crystal & symmetry & system & theory & HSE06+SOC band gap of the bands used [eV] \\
\hline
SbSe & P21/m & temperature: 600, bands: hse06, carriers: electrons, doping: 19 & r²SCAN's bands fitted to HSE06's (with spin-orbit coupling) & 0.42 \\